1. BaSrHfZrO6 (space group P21), electrons: r²SCAN + spin-orbit coupling Seebeck coefficient at 300 K (doping 1e+18 per cm³) -482 μV/K, Seebeck coefficient at 300 K (doping 1e+19 per cm³) -291 μV/K, Seebeck coefficient at 300 K (doping 1e+20 per cm³) -139 μV/K, Seebeck coefficient at 300 K (doping 1e+21 per cm³) -53 μV/K
2. Cu1 Ga1 Se4 Si1 (space group I-4, no. 82): r²SCAN (remark: signs depend on the cell's orientation) electrons' part of the Pockels coefficient (r41) -2.29 pm/V, electrons' part of the Pockels coefficient (r63) -2.34 pm/V, electrons' part of the Pockels coefficient (r51) -2.23 pm/V, electrons' part of the Pockels coefficient (r13) -2.28 pm/V
3. Ag1 Cr1 S2 Se2 Sn1 (space group Imm2, no. 44): r²SCAN vibrational free energy (50 K) 32 meV/atom, vibrational free energy (100 K) 28 meV/atom, vibrational free energy (200 K) 9 meV/atom, vibrational free energy (298 K) -21 meV/atom, vibrational free energy (600 K) -154 meV/atom, vibrational free energy (1000 K) -390 meV/atom
4. breithauptite (NiSb) (space group P63/mmc): PBEsol + spin-orbit coupling plasma energy 6.2 eV, root mean square Fermi speed 0.72 ×10⁶ m/s, coupling weighted logarithmic mean phonon energy 15 meV, coupling weighted root mean square phonon energy 17 meV, lambda times mean square phonon energy 84 meV², phonon energy below which half of lambda lies 15 meV
5. β-zinc diphosphide (space group P2_1/c, no. 14), 600 K: r²SCAN cubic forces at classical thermal displacements percent of harmonic 22, four phonon percent of heat carrying phonons scattering 11, tunnelling percent of conductivity 3
6. K1 Pt2 Se3 (space group R-3m, no. 166), electron transport: r²SCAN + spin-orbit coupling (remark: The undoped crystal's own electrons and holes change the coefficient by 10 μV/K or more up to 10¹⁸ per cm³ at 900 K, and the second set's often at heavier doping and lower temperature too. Those values hang on the gap, and on giving electrons and holes the same relaxation time. r2SCAN usually makes a gap too narrow. HSE06 gives these bands a gap of 1.44 eV) Seebeck coefficient at 900 K (doping 1e+18 per cm³) -501 μV/K, Seebeck coefficient at 900 K (doping 1e+19 per cm³) -425 μV/K, Seebeck coefficient at 900 K (doping 1e+20 per cm³) -236 μV/K, Seebeck coefficient at 900 K (doping 1e+21 per cm³) -89 μV/K
7. Ca1 La4 Te5 (space group I4/mmm, no. 139): r²SCAN resistivity at 300 K (a) 33 μΩ cm, resistivity at 300 K (c) 72 μΩ cm
8. Mo1 S1 Se3 W1 (space group P-6m2, no. 187), 300 K: r²SCAN+rVV10 frequency below which heat is carried in 100 nm grains (50%) 92 cm-1, frequency below which heat is carried in 100 nm grains (90%) 140 cm-1